Computed values

- tetragonal Co-Pt-Ni-Al compound Co2PtNiAl2 (P4mm): vdW-DF2 net spin moment 0.24 μB/atom